r2SCAN+rVV10 gives triclinic Li<sub>8</sub>NbO<sub>6</sub> (No. 2) a formation enthalpy of -2.2 eV per atom.